| crystal | space group | theory | result |
|---|---|---|---|
| NaAlOS | Pmc2₁ | DFT (r2SCAN) | mean Bader basin volume (Na) 9.5 Å³; mean Bader basin volume (Al) 4.2 Å³; mean Bader basin volume (O) 19.4 Å³; mean Bader basin volume (S) 37.5 Å³ |
| Cs₂InCrF₆ | Fm3̄m | r2SCAN+U | mean Bader charge (Cs) 0.91 e; mean Bader charge (In) 0.98 e; mean Bader charge (Cr) 2.03 e; mean Bader charge (F) -0.80 e |
| stannite Cu₂CdSnS₄ | - | GW (G₀W₀@HSE06) | quasiparticle weight at valence top 0.74; quasiparticle weight at conduction bottom 0.80 |
| TiNiPd₂ | P4/mmm | DFT (r2SCAN) | mean Bader basin volume (Ti) 9.3 Å³; mean Bader basin volume (Ni) 12.5 Å³; mean Bader basin volume (Pd) 16.4 Å³ |
| anti-Ruddlesden-Popper Sr₄Sb₂O | - | r2SCAN+rVV10 | volume 30.2 Å³ per atom |
| Rh₅Ga₃ | Cmmm | DFT (r2SCAN) | nearest neighbours (Rh–Ga) 2.49 Å; nearest neighbours (Rh–Rh) 2.64 Å |
| Ti₃Pt₄Sb₄ | I4̄2m | DFT (r2SCAN) | volume 21.3 Å³ per atom |
| NiPt₂ | C2/m | DFT (r2SCAN) | states at the Fermi level 0.75 per eV per atom |